Computed values

[HISS + transition-state theory with a kT/h prefactor] a regular O atom near the interface of amorphous Al2O3 on amorphous In3GaZn2O8, 2.1 Å into the amorphous Al2O3 from interface 2, total charge +1, reaction: O-H → H on another O, sought towards the channel's middle (remark: one path at one site in one model; an end point may not be fully relaxed; not checked against measurements): log10 of the zero-point-corrected forward rate per second (at 125 °C) = 3.9, log10 of the zero-point-corrected forward rate per second (at 400 °C) = 7.8
[RPBE//rev-vdW-DF2] NH2N adsorbed on Mo(321) (remark: the same calculation in rev-vdW-DF2 missed its lab check): formation energy (against NH3(g) and H2(g)) = 0.62 eV
[transition-state theory on rev-vdW-DF2//r2SCAN+rVV10] amorphous TiO2 with 4.1 OH per nm², reaction [C2H3O2]* + MoCl5 → Cl* + [C2H3O2]MoCl4* at a full inhibitor layer of acetic acid (bound by AcOH + OH* → C2H3O2* + H2O; 4.1 per nm²), less one molecule per cell,, 1.46 nm² cell, gas at 10 Pa (remark: not checked against measurements; an unconfirmed saddle; one patch of a glass that a learned potential made; other bonds change too; the product can fall back, so it assumes a further step that takes 1 s; with estimated vibrations): log10 of the net rate per site in s⁻¹, ignoring competing reactions (250 °C) = -9.8, log10 of the net rate per site in s⁻¹, ignoring competing reactions (400 °C) = -10.7, log10 of the net rate per site in s⁻¹, ignoring competing reactions (550 °C) = -11.3
[HSE06 on r2SCAN geometries] InGaZnO4 (amorphous), Ga atom (bonded to 4 O at 1.83 to 1.90 Å), non-defective cell, melt-quench realization 2 (remark: such values missed their lab check; a learned potential made the glass): quadrupole coupling C_Q of ⁷¹Ga = -17.3 MHz
[DFT (r2SCAN)] non-crystalline In–Ga–Zn oxide with [In]:[Ga]:[Zn] = 3:2:1, In atom (neighbours O at 2.07, 2.09, 2.12 and 2.40 Å; nearest metal Ga at 2.92 Å; 2.31 Å from the defect) with the most spin in its sphere at an O vacancy holding one H (charge 0; as H on metal; the missing O was bonded to 3 In; nearest metals In at 2.0 Å, In at 2.3 Å, In at 2.5 Å, In at 3.0 Å and In at 3.5 Å) (remark: a learned potential made the glass; it may ionize in a larger cell; this form is never the stable one in HSE06): net s spin on the atom (in its PAW sphere) = 0.081 electrons, net p spin on the atom (in its PAW sphere) = 0.053 electrons, net d spin on the atom (in its PAW sphere) = 0.009 electrons
[RPBE + transition-state theory with a kT/h prefactor] an O vacancy near the interface of amorphous SiO2 on amorphous InGaZnO4 (model 2), 5.4 Å into the amorphous SiO2 from interface 1, total charge 0, reaction: Si-Si + H2S → Si-SH + H-Si (remark: one path at one site in one model; an end point may not be fully relaxed; more than one step, with one saddle converged; the path dips below its start; not checked against measurements): log10 of the zero-point-corrected forward rate per second (at 125 °C) = -9.3, log10 of the zero-point-corrected forward rate per second (at 400 °C) = 0.0
[r2SCAN+rVV10] bare W(110) surface, reaction Hf(MeCp)2Me(OMe) → C14H19HfO* + H* (by C-H scission; Hf(MeCp)2Me(OMe) = methoxo(methyl)bis(methylcyclopentadienyl)hafnium) at a full inhibitor layer of acetic acid (bound by AcOH → C2H3O2* + ½ H2; 7.4 per nm²), less one molecule per cell,, simulation cell cross-section 1.48 nm² (remark: not checked against measurements; an unconfirmed saddle): transition-state energy (relative to the separated reactants) = 1.89 eV, activation barrier (from the adsorbed state) = 2.44 eV, shift of the transition-state energy by the inhibitor (inhibited less uninhibited surface, each at its best site) = 4.83 eV
[HSE06 on r2SCAN+rVV10 geometries] substrate-free Hf0.5Zr0.5O2 film 2 cation layers thick, cut parallel to the (001) plane of the monoclinic P21/c crystal, layered order with Hf and Zr each on every other plane, no surface passivation (remark: not checked against measurements; it may have no barrier to the lower form; only metastable; the k-mesh can miss a band edge): ionisation energy (face with the higher vacuum level) = 7.93 eV, ionisation energy (face with the lower vacuum level) = 7.85 eV, electron affinity (face with the higher vacuum level) = 3.06 eV, electron affinity (face with the lower vacuum level) = 2.97 eV, calculated band gap (counting any surface states) = 4.9 eV
[LAK on r2SCAN geometries] non-crystalline In–Ga–Zn oxide with [In]:[Ga]:[Zn] = 2:2:1, O atom (bonded to 2 Ga and 1 Zn; 3.81 Å from the defect) at interstitial H (charge +1; as a hydroxyl; nearest metals Ga at 2.4 Å, In at 2.5 Å, Zn at 2.8 Å, Ga at 2.9 Å and In at 3.4 Å) (remark: such values missed their lab check; a learned potential made the glass): quadrupole coupling C_Q of ¹⁷O = 4.72 MHz
[r2SCAN on r2SCAN+rVV10 geometries] bare Ru(0001), surface Ru atom (bonded to 9 Ru, and to W of the adsorbate; level with the adsorbate-free surface's top heavy atom) beside reacted WOCl4 (split into Cl3OW (on Ru) and Cl (on Ru)), coverage 0.99 per nm² (remark: other products may be lower): Bader charge of Ru (ground state) = -0.15 e, Bader charge of Ru (with the core hole, counting its charge) = -0.44 e
[hybrid DFT (HSE06)] Mo_Te–V_Te complex with both defects in the same Te plane of free-standing monolayer 2H-MoTe2 (remark: such values missed their lab check): transition level above valence band (+2/+1) = -0.38 eV, transition level below conduction band (+2/+1) = 1.95 eV, transition level relative to the vacuum level (+2/+1) = -5.59 eV
[binary-encounter-Bethe (BEB) theory on Hartree-Fock orbitals with an ωB97M-V threshold] gaseous PH2, name: phosphorus dihydride (remark: not checked against measurements): total electron-impact ionization cross section at 70 eV = 4.60 Å², total electron-impact ionization cross section at 100 eV = 4.23 Å², total electron-impact ionization cross section at 200 eV = 3.09 Å², total electron-impact ionization cross section at 500 eV = 1.70 Å², total electron-impact ionization cross section at 1000 eV = 1.00 Å²
[HSE06 on r2SCAN+rVV10 geometries] Lu-substituted wurtzite AlN (4.17% cation-site substitution), no applied stress, one quasirandom Al46Lu2N48 supercell, single-domain homogeneous reversal by way of the h-BN-type structure (remark: not checked against measurements): switching barrier = 215.6 meV per formula unit
[r2SCAN+rVV10] a-SiO2 with 1.4 free OH/nm², reaction Si* + HCOOH(g) → Si(HCOO)* + H* (on O) at a top Si atom (originally bonded to 4 O), 1.45 nm^2 surface supercell (remark: not checked against measurements; one patch of a glass that a learned potential made; the site is in a strained three-membered ring; the surface is metastable, as it has a lower form): reaction energy of the ligand's uptake = -1.75 eV
[DFT (r2SCAN)] amorphous In-Ga-Zn oxide (In:Ga:Zn = 3:1:1), O atom (bonded to 3 In and 1 Zn; 3.60 Å from the defect) at interstitial H (charge +1; as a hydroxyl; nearest metals In at 2.6 Å, In at 2.7 Å, Zn at 2.9 Å, In at 2.9 Å and In at 3.1 Å) (remark: such values missed their lab check; a learned potential made the glass; the sign means little, as η is near 1): quadrupole coupling C_Q of ¹⁷O = -0.99 MHz, field-gradient asymmetry η = 0.97
[rev-vdW-DF2] 4-layer stack of BN in Ab Bc Ca Ac stacking, stacking listed bottom to top, anions in uppercase (remark: not checked against measurements): lattice constant (fixed at the lone layer's) = 2.509 Å, interlayer binding energy (per interface) = 21.07 meV/Å², electrostatic potential step (vacuum above minus below) = 279.3 mV, out-of-plane 2D polarization (positive upward) = 2.473 pC/m
[ωB97M-V/SMD//B3LYP-D4] the aqueous cleavage of the Si-O bond of Si(OSiH3)(OH)2-OSiH3 (a cluster model of SiO2) by HF with acetic acid, 3 further explicit waters, etchant at 1 mol/L, its parts already together, associative path (remark: this method missed its lab check; the change with temperature is unreliable): Gibbs energy barrier at 80 °C (largest rise from the reactants or any minimum reached first) = 67.1 kJ/mol, log10 of the Eyring rate per bond in s⁻¹ (80 °C, 1 mol/L of preassociated etchant) = 2.9
[r2SCAN+rVV10] antipolar orthorhombic (Pbca) HfO2 with Ce on 12.5% of the cation sites, with the dopants clustered on neighbouring sites, Hf28Ce4O64 periodic cell, no epitaxial constraint, relaxed lattice: shortest edge of the pseudocubic cell = 5.051 Å, middle edge of the pseudocubic cell = 5.103 Å, longest edge of the pseudocubic cell = 5.257 Å
[DFT (r2SCAN)] amorphous In-Ga-Zn oxide (In:Ga:Zn = 1:1:2), O atom (bonded to 2 In and 2 Zn; 2.55 Å from the defect) at an O vacancy holding one H (charge -1; as H on metal; the missing O was bonded to 3 In and 1 Zn; nearest metals Zn at 1.9 Å, In at 2.2 Å, In at 2.6 Å, In at 3.1 Å and Zn at 3.7 Å) (remark: not checked against measurements; a learned potential made the glass; metals trap two of the electrons, and in HSE06 such forms are almost never as stable as charge +1; includes a lasting rearrangement of the glass; without the cell's charged background, about 0.2 eV higher per unit of positive charge; with the core hole its sign may differ): initial-state O 1s binding-energy shift (relative to its element's mean in the defect-free film) = 0.21 eV, initial-state O 1s binding-energy shift (relative to the same atom without the defect) = -0.04 eV
[scalar-relativistic LDA] an isolated pair of neutral Be and Tl atoms, lowest electronic state found, head-on collision, by centre-of-mass energy (remark: not checked against measurements; lacks spin-orbit coupling, which matters here): distance of closest approach (at 1 eV) = 1.816 Å, distance of closest approach (at 3 eV) = 1.646 Å, distance of closest approach (at 10 eV) = 1.379 Å, distance of closest approach (at 30 eV) = 1.113 Å, distance of closest approach (at 100 eV) = 0.838 Å, distance of closest approach (at 300 eV) = 0.613 Å
[one-shot HSE06 on r2SCAN+rVV10 orbitals and geometries] free-standing (101) slab of tetragonal (P42/nmc) HfO2 with 6 cation layers, indexed on a 3.6 × 3.6 × 5.2 Å cell, bare, doped with 1 Ce for Hf per 45 Å² cell, dopants in the second cation layer (remark: not checked against measurements; the doped film is only metastable): solution energy (taking up fluorite CeO2 and giving off monoclinic HfO2) = 0.263 eV per Ce
[TASK] Ga vacancy (V_Ga) near the interface of an a-Al2O3 film on a-InGa3Zn2O8, distance from interface 1 into the amorphous InGa3Zn2O8: 2.2 Å (remark: one site in one model; a metastable level in HSE06; the glass itself may hold the carrier; the defect moves or rebonds away from this site; includes a wider rearrangement of the stack; the same calculation in HSE06 missed its lab check): transition level above valence band of amorphous InGa3Zn2O8 (-1/-2) = 0.95 eV
[RPBE on rescaled rev-vdW-DF2 geometries] Ni_Al defect 2.2 Å beneath the Al/Rh-terminated (110) surface of RhAl (remark: the same calculation in rev-vdW-DF2 missed its lab check on pure metals): substitution energy (Ni taken from ferromagnetic solid Ni, Al returned to solid Al) = 2.19 eV, segregation energy (from the like site 4.3 Å deep, negative if this site is favored) = 0.09 eV
[DFT (r2SCAN)] twin boundary in TaN (WC-type, twin plane (20-21)) (remark: a lower structure may exist): shortest N-N distance = 2.75 Å, shortest N-Ta distance = 2.06 Å, shortest Ta-Ta distance = 2.88 Å
[PBE0-D3(BJ)//ωB97X-D3(BJ)] gas-phase dissociative ionization e⁻ + MoO2Et → Mo(O)Et + O⁺ + 2 e⁻ (remark: not checked against measurements): thermochemical threshold energy at 0 K = 20.42 eV
[r2SCAN+rVV10] pristine Cu(111), C atom (bonded to O and Ru) of intact adsorbed tricarbonyl(1,3-cyclohexadiene)ruthenium, surface concentration Γ = 1.14 nm⁻² (remark: at best metastable, as a reacted form is lower): bond length C-O = 1.15 Å, bond length C-Ru = 1.87 Å, height above the adsorbate-free surface's top heavy atom = 2.9 Å
[DLPNO-CCSD(T)/CBS//B3LYP-D4 plus ωB97M-V/SMD solvation] SiH3-SiH3/H2F3⁻ etch reaction (silicon cluster model, Si-Si bond breaking, aqueous), 3 added explicit waters, c(etchant) = 1 mol/L, along the associative path (remark: this method missed its lab check; the change with temperature is unreliable): log10 of the Eyring rate per bond in s⁻¹ (80 °C, 1 mol/L of etchant) = -3.8
[optB88-vdW//rev-vdW-DF2] reaction Rh(acac)(CO)2* → Rh(CO)2* + acac* on Rh(111) precovered with 5.7 NH per nm², 1.57 nm² cell, acac: acetylacetonate (remark: the same calculation in rev-vdW-DF2 missed its lab check on clean surfaces' barriers; DFT didn't follow the whole path): activation barrier from the adsorbed reactant = 1.80 eV, energy of the transition state relative to the gas-phase reactant = -0.72 eV, energy of the transition state less that on the clean surface, both relative to the gas = 1.56 eV
[ωB97X-D3(BJ)] gaseous Ir(Me-amd)2, name: bis(N,N'-dimethylacetamidinato)iridium: Hirshfeld charge on the Ir atom = 0.11 e, Hirshfeld charge on each N,N'-dimethylacetamidinato ligand = -0.06 e, Hirshfeld spin population on the Ir atom = 0.81, Hirshfeld spin population on each N,N'-dimethylacetamidinato ligand = 0.09
[r2SCAN+rVV10] one Nb atom on free-standing monolayer 1H-WSe2 with one W vacancy, at its deepest site: height above the sheet's mid-plane = 0.00 Å, Bader charge of Nb = 1.50 e, shortest Nb-Se distance = 2.57 Å, shortest Nb-W distance = 3.29 Å
[PBEsol ΔSCF on r2SCAN+rVV10 geometries] hydroxylated α-Al2O3(0001) surface with 15.3 bridging OH groups per nm², C atom (in C4H12N2Zr; bonded to 3 H and N; one of 4 alike) of the adsorbed product of the step O-H* + O-Zr(NMe2)3* → (O)2Zr(NMe2)2* + HNMe2 (earlier: Zr(NMe2)4 binds at O-H and loses NMe2 as HNMe2), surface concentration Γ = 0.73 nm⁻² (remark: its lab check passed, but had no case like this; the product may have lower forms): core-level C 1s binding energy (from the vacuum level of the adsorbate-free surface, calibrated to one measured line) = 289.74 eV
[DFT-PBEsol] halite-type Al0.75Sc0.25N with boron replacing 8.33% of the host cations, fully relaxed, single Al32Sc12B4N48 SQS (remark: not checked against measurements): lattice constant a = 4.181 Å